DFT results

| Formula | Space group | Case | Method | Remark | Result |
|---|---|---|---|---|---|
| LiAs | P4/mmm, #123 | - | revPBE | doubtful | mean Fermi velocity 12.35 10⁵ m/s |
| Sb | Pm-3m | at 1 GPa | DFT-PBEsol | - | mean Fermi velocity 16.21 10⁵ m/s |
| La3Sc | Imm2, #44 | uniaxially strained by -1.2% along [010] | DFT-r2SCAN | - | mean Fermi velocity 1.991 10⁵ m/s; energy relative to the unstrained cell 0.788 meV/atom; uniaxial stress, positive in tension -0.524 GPa |
| Mo2RhPt | Pmm2, #25 | - | DFT (LDA) | doubtful | mean Fermi velocity 4.224 10⁵ m/s |